Calculated properties

K2MnSe2 in Ibam, neutral K vacancy, 30-atom cell by DFT (PBEsol) (remark: not the ground state) => mean outward displacement of first-shell atoms from the defect site -0.018 Å, largest displacement magnitude among host-lattice atoms 0.278 Å
trigonal Cs2SiH6 in P-3m1, neutral Si vacancy (V_Si), supercell size: 54 atoms by r2SCAN meta-GGA => mean outward displacement of first-shell atoms from the defect site -0.403 Å, largest displacement magnitude among host-lattice atoms 2.321 Å
orthorhombic Mg-La-Ir-Cu compound Mg4La2IrCu in Amm2, neutral antisite Ir on the Mg sublattice (Ir_Mg) (next to 1 Cu, 2 Ir, 5 La and 4 Mg), supercell size: 24 atoms by r2SCAN meta-GGA => mean outward displacement of first-shell atoms from the defect site -0.108 Å, largest displacement magnitude among host-lattice atoms 0.234 Å
cubic Mg-In-Bi compound MgInBi in F-43m, neutral antisite In on the Mg sublattice (In_Mg), supercell size: 24 atoms by r2SCAN meta-GGA => mean outward displacement of first-shell atoms from the defect site 0.057 Å, largest displacement magnitude among host-lattice atoms 0.059 Å
tetragonal Ti-Fe-Zn compound Ti4FeZn in P4/mmm, neutral Ti vacancy (V_Ti) (13-fold site), supercell size: 24 atoms by r2SCAN meta-GGA => mean outward displacement of first-shell atoms from the defect site -0.005 Å, largest displacement magnitude among host-lattice atoms 0.172 Å
Mo4Co3 in Cmmm, neutral Co-on-Mo antisite (14-fold site), 28-atom cell by r2SCAN meta-GGA => mean outward displacement of first-shell atoms from the defect site -0.034 Å, largest displacement magnitude among host-lattice atoms 0.056 Å
cubic Cr-Fe-Rh compound CrFe4Rh in F-43m, neutral Rh vacancy (V_Rh), supercell size: 24 atoms by r2SCAN meta-GGA => mean outward displacement of first-shell atoms from the defect site 0.022 Å, largest displacement magnitude among host-lattice atoms 0.049 Å
tetragonal Nb-Ru compound Nb5Ru in P4/mmm, neutral Ru vacancy (V_Ru), supercell size: 24 atoms by r2SCAN meta-GGA => mean outward displacement of first-shell atoms from the defect site -0.038 Å, largest displacement magnitude among host-lattice atoms 0.040 Å
monoclinic Hg3Zn5S4Se4 in Pm, neutral antisite Hg on the Zn sublattice (Hg_Zn) (site 2 of 5), supercell size: 32 atoms by r2SCAN meta-GGA => mean outward displacement of first-shell atoms from the defect site 0.184 Å, largest displacement magnitude among host-lattice atoms 0.209 Å
tetragonal Pt-Pd-Au compound Pt9Pd2Au in P4/mmm, neutral Pt vacancy (V_Pt) (site 2 of 4), supercell size: 24 atoms by r2SCAN meta-GGA => mean outward displacement of first-shell atoms from the defect site -0.043 Å, largest displacement magnitude among host-lattice atoms 0.110 Å
Ge8SSe2Te5 in Pm, neutral Se-on-Te antisite (site 5 of 5), 32-atom cell by HSE06 hybrid DFT => mean outward displacement of first-shell atoms from the defect site -0.063 Å, largest displacement magnitude among host-lattice atoms 0.119 Å
rhombohedral Ti7MoC4 (titanium molybdenum carbide) in R3m, neutral C vacancy (V_C) (next to 6 Ti), supercell size: 24 atoms by r2SCAN meta-GGA => mean outward displacement of first-shell atoms from the defect site 0.028 Å, largest displacement magnitude among host-lattice atoms 0.107 Å
tetragonal Ti-Ni-Al compound TiNiAl2 in P4/mmm, neutral antisite Ti on the Ni sublattice (Ti_Ni), supercell size: 32 atoms by r2SCAN meta-GGA => mean outward displacement of first-shell atoms from the defect site 0.128 Å, largest displacement magnitude among host-lattice atoms 0.129 Å
Ga7AlP8 in R3m, neutral P vacancy (site 1 of 8), 48-atom cell by r2SCAN meta-GGA => mean outward displacement of first-shell atoms from the defect site -0.196 Å, largest displacement magnitude among host-lattice atoms 0.308 Å
rhombohedral BaSrNCl in R3m, neutral Sr vacancy (V_Sr), supercell size: 28 atoms by HSE06 hybrid DFT => mean outward displacement of first-shell atoms from the defect site 0.326 Å, largest displacement magnitude among host-lattice atoms 0.327 Å
hexagonal MgZnSSe in P63mc, neutral S vacancy (V_S), supercell size: 32 atoms by r2SCAN meta-GGA => mean outward displacement of first-shell atoms from the defect site -0.258 Å, largest displacement magnitude among host-lattice atoms 0.667 Å
cubic MoCu3Se4 (molybdenum copper selenide) in P-43m, neutral Se vacancy (V_Se), supercell size: 32 atoms by r2SCAN meta-GGA => mean outward displacement of first-shell atoms from the defect site -0.222 Å, largest displacement magnitude among host-lattice atoms 0.285 Å
hexagonal SrCo3B2 (strontium cobalt boride) in P6/mmm, neutral B vacancy (V_B), supercell size: 36 atoms by r2SCAN meta-GGA => mean outward displacement of first-shell atoms from the defect site 0.071 Å, largest displacement magnitude among host-lattice atoms 0.088 Å
YHBr2 in R3m, neutral H vacancy, 28-atom cell by r²SCAN+D3(BJ) => mean outward displacement of first-shell atoms from the defect site 0.044 Å, largest displacement magnitude among host-lattice atoms 0.050 Å
monoclinic Nb5TiC6 (niobium titanium carbide) in C2/m, neutral C vacancy (V_C) (site 2 of 2), supercell size: 36 atoms by r2SCAN meta-GGA => mean outward displacement of first-shell atoms from the defect site 0.111 Å, largest displacement magnitude among host-lattice atoms 0.129 Å
Ti6CN in P-31c, neutral N vacancy, 48-atom cell by r2SCAN meta-GGA => mean outward displacement of first-shell atoms from the defect site 0.010 Å, largest displacement magnitude among host-lattice atoms 0.027 Å
rhombohedral Pb3SnS3Se in R3m, neutral antisite S on the Se sublattice (S_Se), supercell size: 32 atoms by r2SCAN meta-GGA => mean outward displacement of first-shell atoms from the defect site -0.049 Å
In3Al3P2As4 in C222, neutral Al vacancy (next to 4 As), 24-atom cell by r2SCAN meta-GGA => mean outward displacement of first-shell atoms from the defect site -0.178 Å, largest displacement magnitude among host-lattice atoms 0.199 Å
Pd3Bi in Pmma, neutral Bi vacancy (site 1 of 2), 32-atom cell by r2SCAN meta-GGA => mean outward displacement of first-shell atoms from the defect site -0.062 Å, largest displacement magnitude among host-lattice atoms 0.114 Å
tetragonal Sc-Ag-Al compound Sc2AgAl2 in P4/mbm, neutral Ag vacancy (V_Ag), supercell size: 30 atoms by r2SCAN meta-GGA => mean outward displacement of first-shell atoms from the defect site -0.202 Å, largest displacement magnitude among host-lattice atoms 0.207 Å
hexagonal BaPdP (barium palladium phosphide) in P-6m2, neutral Pd vacancy (V_Pd), supercell size: 24 atoms by r2SCAN meta-GGA => mean outward displacement of first-shell atoms from the defect site 0.201 Å, largest displacement magnitude among host-lattice atoms 0.201 Å
HfTaFe4 in P-3m1, neutral Fe vacancy (site 2 of 3), 36-atom cell by r2SCAN meta-GGA (remark: doubtful: the result may have an error that comes from the set-up or the analysis) => mean outward displacement of first-shell atoms from the defect site -0.101 Å
tetragonal In-Sn-Bi compound In12SnBi3 in P4/mmm, neutral In vacancy (V_In) (site 5 of 5), supercell size: 32 atoms by DFT (PBEsol) => mean outward displacement of first-shell atoms from the defect site -0.072 Å, largest displacement magnitude among host-lattice atoms 0.430 Å
SnSi6C2Ge5 in P1, neutral C vacancy (next to 3 Si and 1 Sn), 28-atom cell by r2SCAN meta-GGA => mean outward displacement of first-shell atoms from the defect site -0.123 Å, largest displacement magnitude among host-lattice atoms 1.388 Å
Y2Rh3Si in P63/mmc, neutral Rh-on-Y antisite, 36-atom cell by r2SCAN meta-GGA => mean outward displacement of first-shell atoms from the defect site -0.053 Å, largest displacement magnitude among host-lattice atoms 0.371 Å
tetragonal Mg-Rh-In compound Mg5Rh4In in P4/mmm, neutral Mg vacancy (V_Mg) (site 1 of 3), supercell size: 40 atoms by r2SCAN meta-GGA => mean outward displacement of first-shell atoms from the defect site -0.078 Å, largest displacement magnitude among host-lattice atoms 0.135 Å
hexagonal Ag-Ga-Al compound AgGa3Al in P63mc, neutral Ga vacancy (V_Ga) (next to 3 Ag and 9 Ga), supercell size: 40 atoms by r2SCAN meta-GGA => mean outward displacement of first-shell atoms from the defect site -0.047 Å, largest displacement magnitude among host-lattice atoms 0.100 Å